| crystal | space group | system | theory | remark | result |
|---|---|---|---|---|---|
| InAlAsSb(11-20) surface | R3m, rhombohedral | slab thickness = 8.7 Å | HSEsol | - | computed smallest direct gap 1.628 eV |
| L12 lanthanum tristannide | - | Y on the La site (YLa), 1/8 substitution | PBEsol | - | density of states within about 0.4 eV of the Fermi level 0.558 states/eV per atom |
| In4Ga3As4Sb3 | P1, triclinic | - | PBEsol | - | lattice constant a 4.308 Å; lattice constant b 9.650 Å; lattice constant c 10.53 Å |
| aluminum arsenide | - | film with its surfaces parallel to the (10-10) planes, thickness: approx. 14 Å | PBEsol | - | ionization energy 5.35 eV |
| YLuTa2O8 | C2, monoclinic | neutral Lu-on-Ta antisite (LuTa) (site 1 of 2), calculated in a cell of 24 atoms | PBE | - | net spin moment of the cell 2.001 μB; largest spin moment on one atom 0.410 μB |
| TiSiO4 | Cmmm | (010) surface, 12.6 Å film | r2SCAN | - | surface energy 1.18 J/m2 |
| zinc-blende GaBi | F-43m | neutral O interstitial, 32-atom cell | PBEsol | doubtful | density of states within about 0.4 eV of the Fermi level 0.219 states/eV per atom |
| LaSi2TaO8(100) surface | I-4m2, tetragonal | slab thickness = 10.3 Å | PBE | - | ionization energy 7.03 eV |